prereaction complex for MoCl₅(g) + SiH₃OH(g) → Mo(OSiH₃)Cl₄(g) + HCl(g), doublet; second reactant: a molecular model of a lone silanol, in its smallest model; surface modeled: silica | PBE0-D3(BJ)//ωB97X-D3(BJ) (remark: not checked against measurements) | H − H(separated reactants) at 298 K: -53.2 kJ mol⁻¹
N on Si's site with added H near the interface of nitrided SiO2 on Si(001), 2.6 Å into the Si from interface 1 | HISS (remark: one site in one model; shallow levels aren't counted; the passivant doesn't stay bonded at the defect; includes a wider rearrangement of the stack) | charge state of lowest formation energy with EF at the silicon valence band edge: 2 e | q at EF = E_CBM of Si: -1 e
amorphous InGaZnO4 of low density (5.53 g/cm³), O atom (neighbours Ga at 1.83 Å (which has 5 O), Zn at 1.96 Å (4 O), Zn at 2.03 Å (4 O), Zn at 2.23 Å (4 O)), defect-free, quenched sample 5, 1 eV broadening, energy scale calibrated to ZnO's measured peak | r2SCAN with half a core hole (remark: not checked against measurements; a learned potential made the glass) | O K-edge XAS cross section at the maximum of the sole peak: 1.55 Mb
GaN (wurtzite), Li content 8.33% and Zr content 16.7% of cation sites, fully relaxed, single Ga₃₆Zr₈Li₄N₄₈ SQS, single domain | LDA (remark: the same calculation in r2SCAN+rVV10 missed its lab check) | d33: 11.8 pm/V | d31: -4.2 pm/V | d15: -4.6 pm/V | d33,f piezo coefficient of a clamped thin film (c-axis direction): 8.01 pm/V
hydroxylated wurtzite ZnO(101̄0) with 3.0 singly coordinated (terminal) OH, 3.0 bridging OH and 3.0 H₂O per nm², reaction O-H* + MgCp2 → O-Mg(C5H5)* + CpH (first ligand exchange), 1.34 nm² supercell | RPBE//r2SCAN+rVV10 (remark: not checked against measurements) | ΔE_rxn from the separated reactants to the separated products, at the most favourable site found: -0.64 eV
Ge(100)-(2×1), with one Cl on each dimer atom, after replacing 3.1 Cl per nm² by F, removal of one surface atom as GeF(g), 1.28 nm² cell | rev-vdW-DF2//r2SCAN+rVV10 (remark: not checked against measurements; an upper bound) | lowest-energy removal cost among the sites examined, any ligands taken off the surface: 3.62 eV
monoclinic HfO₂(1̄11) hydroxylated to 2.3 terminal OH/nm² and 2.3 bridging OH/nm², reaction O-H* + NbF5 → O-NbF4* + HF (first ligand exchange), cell area 1.31 nm² | HSE06-D3(BJ)//r2SCAN+rVV10 (remark: not checked against measurements) | reaction energy from separated reactants to separated products: -2.39 eV | reaction energy ΔEr before product desorption, referenced to the separated reactants: -2.53 eV | gaseous product desorption energy: 0.14 eV
cyclo[CH(SiI3)CHCHCHCH] adsorbed on Co/Si-terminated CoSi2(110) | rev-vdW-DF2 | shortest I–Co bond length between adsorbate and surface: 2.68 Å | shortest C–Si bond length between adsorbate and surface: 1.98 Å | shortest C–Co bond length between adsorbate and surface: 2.12 Å | max. I-Si bond length (adsorbate): 2.54 Å | Si–C bond length in the adsorbate: 1.92 Å | longest carbon-carbon bond length in the adsorbate: 1.55 Å
gas-phase reaction Ru(cyclo[CHCHCHCHN])(EtCp) + Si(OH)3(Si(OH)3) → Ru(Si(OH)3)(EtCp) + Si(OH)3(cyclo[NCHCHCHCH]), second reactant: a molecular model of an oxygen vacancy, which is an Si-Si bond; surface modeled: silica | PBE0-D3(BJ)//ωB97X-D3(BJ) (remark: not checked against measurements; the new group bends back onto the metal, which a surface may not allow) | heat of reaction ΔH at 298 K: 142.8 kJ mol⁻¹
interstitial O in amorphous In-Ga-Zn oxide (In:Ga:Zn = 4:1:1), mean over sites, Fermi level at the conduction band minimum, against ½O2 | HSE06 (relaxed in HSE06) (remark: a learned potential made the glass; not checked against measurements, and a related check on crystals missed) | defect formation energy E^f[X^q] for q = -1: 0.36 eV | defect formation energy E^f[X^q] for q = -2: -0.82 eV
Mo–O bond cleavage in MoO₂(OH)-OMoO₂OH (a cluster model of MoO₃) by HF in aqueous solution, no extra explicit waters, [etchant] = 1 mol/L, route where the incoming group first coordinates the metal | r2SCAN-D4/SMD//B3LYP-D4 (remark: this method missed its lab check; the metal has fewer neighbors than in many solids, so may react far more easily than its film; the metal may hold too few waters; ωB97M-V's barriers on metals are below measured ones; forms with a further bridge, which can be much lower, were left out) | Gibbs free energy barrier at 25 °C (largest rise from the reactants or any preceding minimum): 35.5 kJ mol⁻¹ | log₁₀(k_TST/s⁻¹) per bond (25 °C, [etchant] = 1 M): 6.6
HfSiO4 in I41/amd, Al on Si's site next to B on Si's site, charge -1, spin 1/2, about Cs symmetry, nucleus: Hf with 8 O at 2.07 to 2.31 Å, 2.31 Å from the atom with the most spin | HSE06 (remark: the isotropic part lacks core polarization) | isotropic hyperfine coupling constant of ¹⁷⁷Hf: -11.3 MHz | ¹⁷⁷Hf anisotropic hyperfine parameter b (A∥ = a + 2b): -0.65 MHz
gaseous SnCl2(AsH3), name: (arsine)dichlorotin | binary-encounter-Bethe (BEB) theory on G0W0 levels//ωB97X-D3(BJ) (remark: not checked against measurements) | rate coefficient for ionization by electron impact (Maxwell–Boltzmann distribution, k_BT_e = 2 eV): 6.4e-16 m³/s | rate coefficient for ionization by electron impact (Maxwell–Boltzmann distribution, k_BT_e = 3 eV): 5e-15 m³/s | rate coefficient for ionization by electron impact (Maxwell–Boltzmann distribution, k_BT_e = 5 eV): 3e-14 m³/s | rate coefficient for ionization by electron impact (Maxwell–Boltzmann distribution, k_BT_e = 10 eV): 1.4e-13 m³/s
the aqueous cleavage of the Si-H bond of SiH(CH3)2-H (a cluster model of hydrogen-rich SiC or SiCO) by F⁻, 3 further explicit waters, etchant at 1 mol/L, associative path | ωB97M-V/C-PCM//B3LYP-D4 (remark: this method missed its lab check) | Gibbs free energy barrier at 25 °C (largest rise from the reactants or any preceding minimum): 97.2 kJ mol⁻¹ | log₁₀(k_TST/s⁻¹) per bond (25 °C, [etchant] = 1 M): -4.2
wurtzite GaN in P63mc, Li on Ga's site next to Mn on Ga's site, charge -1, Cs symmetry, atom: the defect's Li, with 4 N as neighbours | r²SCAN | largest eigenvalue of the on-site force-constant matrix (all other atoms held fixed): 6.41 eV/Å² | middle eigenvalue of the on-site force-constant matrix with all other atoms held fixed: 5.84 eV/Å² | smallest eigenvalue of the on-site force-constant matrix with all other atoms held fixed: 3.95 eV/Å²
clean, distorted cubic TaN(100) surface, surface Ta atom (bonded to 4 N, and to O and C of the adsorbate; 0.5 Å below the adsorbate-free surface's top heavy atom; one of 2 alike) beside intact adsorbed CO2, coverage = 0.65/nm2 | r2SCAN ΔSCF on r2SCAN+rVV10 geometries (remark: its lab check passed, but had no case like this; the thin slab distorts; the surface is metastable, as it has a lower form; the slab is probably too thin, so it may be 0.4 eV off; its calibration, in a metal, may not carry over; a bond of the surface opens) | binding energy of the Ta 4f7/2 photoemission line (zero at the Fermi level, calibrated using one measured line): 23.88 eV
Cl diffusion along the coincidence interface of Mo(110) with Si-terminated 3C-SiC(111), coincidence-site match of 6:5 surface cells, θ = 19.5°, SiC strain 2.3%, 0.2% | r²SCAN (remark: this method missed its lab check; an idealized interface; may depend on the cell's width) | activation energy difference relative to bulk diffusion, along the easiest direction: -0.63 eV | activation energy of the triple product sδD_gb minus that of bulk diffusion (easiest direction): -3.25 eV
Ti in No. 194, suspended (0001)-oriented film, 1.86 nm in thickness,, thickness of 8 atomic planes | PBEsol on rescaled r2SCAN geometries (remark: this method missed its lab check on elements' work functions) | workfunction ϕ: 4.51 eV
protolytic elimination of CH₃OH from Si(OCH₃)₄ + CH₃CH₂OH to form Si(OCH₂CH₃)(OCH₃)₃ in the gas phase | ωB97X-D3(BJ) | Si–O bond distance (reacting bond, first reactant): 1.63 Å | BO_Mayer(Si–O) of the reacting bond in reactant 1: 1.21 | first reactant's Hirshfeld charge on silicon: 0.55 e | r(H-O) for the reacting bond of reactant 2: 0.96 Å | Mayer bond order (MBO) of the reactive H–O bond in the second reactant: 0.98
bare (100)-oriented silicon surface with asymmetric dimers in a primitive (2×2) pattern, C atom (in C2H6N; bonded to 3 H and N; one of 2 alike) of the adsorbed product of the step Ti(NMe2)4 → Ti(NMe2)3* + NMe2*, coverage = 0.85/nm2 | r2SCAN+rVV10 (remark: the product may have lower forms) | length of the shortest carbon–hydrogen bond: 1.09 Å | maximum C–H bond length: 1.10 Å | C–N bond length: 1.45 Å | perpendicular height above the outermost heavy atom of the adsorbate-free substrate: 1.7 Å
Al₂Pt in No. 225, Nb on the Pt site (Nb_{Pt}) | r²SCAN (remark: not checked against measurements) | defect formation energy of dissolved Nb, chemical potentials fixed by bulk Nb and bulk Pt: 4.87 eV
reaction Rh(CH2CHCH2)(CO)2* → Rh(CO)2* + CH2CHCH2* on Si-terminated MnP-type RhSi(011) (axes b < a < c) precovered with 3.8 N(CH3)2 per nm², supercell area of 1.58 nm² | r2SCAN+rVV10//rev-vdW-DF2 (remark: the same calculation in rev-vdW-DF2 missed its lab check on clean surfaces' barriers; the saddle is mainly another motion than the bond's breaking) | forward activation barrier from the adsorbed reactant: 0.80 eV | apparent activation energy relative to the gas-phase reactant: -1.81 eV | ΔΔE_TS (covered − clean, each vs. gas phase): 1.18 eV
gaseous Ti(OiPr)4, name: tetraisopropoxotitanium (TTIP) | binary-encounter-Bethe (BEB) theory on G0W0 levels//ωB97X-D3(BJ) (remark: not checked against measurements) | peak electron-impact total ionization cross section (TICS): 46.5 Å² | electron energy at the peak of the ionisation cross section: 78 eV
ML MoS₂:O (O in place of S, 2.9 per nm²), recoil ejection of MoO2 from the surface, outward-normal kick to the whole MoO₂ group incl. shared ligands, 4 Mo-S and 4 O-Mo bonds to the surface, Mo 1.66 Å below the highest atom, 1.40 nm² cell, 0 K, one trajectory, 19.18 eV recoil | r2SCAN molecular dynamics | peak force opposing MoO₂ ejection: 13.8 eV/Å | Δz(MoO₂) at peak force: 0.680 Å | MoO₂ desorption angle, measured from the normal as it comes clear: 48 degrees | surface-parallel component of the MoO₂ translational energy at escape: 0.37 eV | rotation-vibration kinetic energy of the MoO₂ fragment as it breaks free of the surface: 2.46 eV | total kinetic energy of the slab atoms at the moment the MoO₂ comes clear: 2.74 eV